formula & system & method & remark & thermodynamic transition level ε(+1/0) relative to the 4H-SiC valence band maximum [eV] & thermodynamic transition level ε(-1/-2) relative to the 4H-SiC valence band maximum [eV] \\
\hline
C_Si near the nitrided SiO$_2$/4H-SiC(11$\bar{2}$0) interface & 2.3 Å from interface 1, 4H-SiC side & TASK & one site in one model; one charge is only metastable; the same calculation in HSE06 missed its lab check & -0.50 & 3.07 \\